compound	symmetry	system	method	surface energy γ [J m-2]
TiW	Cmmm	(100) facet, 4.7 Å slab	LDA	3.0